Simulation summary

Q: What does HSE06 give for cubic UNaFr2Cl6 [Fm-3m]?
A: The sizes of the largest moments within atomic spheres (U) is 2.71 μB.

Q: What does HSE06 give for monoclinic VLiSi2O6 [P2_1/c]?
A: The sizes of the largest moments within atomic spheres (V) is 1.50 μB.

Task: estimate the HSE06 result for trigonal MoInPbF6 [P-31c].
Answer: sizes of the largest moments within atomic spheres (Mo) 1.76 μB

Task: estimate the HSE06 result for triclinic Al2FeCa2HSi4BO16 [P-1].
Answer: sizes of the largest moments within atomic spheres (Fe) 3.41 μB

Q: What does HSE06 give for Bi9Si6O26 [P1]?
A: The sizes of the largest moments within atomic spheres (O) is 0.54 μB.

Task: estimate the HSE06 result for Tl3V2F7 [I4/mmm].
Answer: sizes of the largest moments within atomic spheres (V) 2.25 μB

Task: estimate the HSE06 result for orthorhombic CrLi4O4 [Cmcm].
Answer: sizes of the largest moments within atomic spheres (Cr) 1.56 μB

Task: estimate the HSE06 result for SrAg2FeF8 [P2/m].
Answer: sizes of the largest moments within atomic spheres (Fe) 4.12 μB, sizes of the largest moments within atomic spheres (Ag) 0.33 μB and sizes of the largest moments within atomic spheres (F) 0.12 μB

Task: estimate the HSE06 result for Rh2O3(II)-type Cr2O3.
Answer: sizes of the largest moments within atomic spheres (Cr) 2.41 μB
In experiments on Cr2O3 (corundum, R-3c), the ordered moment is 2.8 μB (for Cr, neutron diffraction).

Task: estimate the HSE06 result for trigonal TiNiAsO6 [P-31c].
Answer: sizes of the largest moments within atomic spheres (Ni) 1.78 μB and sizes of the largest moments within atomic spheres (O) 0.40 μB

Task: estimate the HSE06 result for triclinic PtCoSr2O6 [P-1].
Answer: sizes of the largest moments within atomic spheres (Co) 3.02 μB, sizes of the largest moments within atomic spheres (Pt) 0.45 μB and sizes of the largest moments within atomic spheres (O) 0.21 μB

Q: What does HSE06 give for monoclinic Mn4P3O12 [Cc]?
A: The sizes of the largest moments within atomic spheres (Mn) is 4.28 μB.